DFT results

Calculations on the V$_\text{Ge}^{×}$ defect in BaInAuGe$_2$ [I4mm] (25-atom cell) with PBEsol yield a N(E) within ~0.4 eV of E$_F$ of 0.404 states/eV per atom.

With SG4, we obtain for the H$_\text{i}^{×}$ defect in BaAg$_{10}$Zn$_2$ [P$\bar{1}$] (26-atom cell) a N(E) within ~0.4 eV of E$_F$ of 0.312 states/eV per atom.